Computed values

r2SCAN+rVV10 predicts that CsHgPuS3 (cesium mercury plutonium sulfide) in Cmcm has a volume per atom of 28.9 Å³/atom.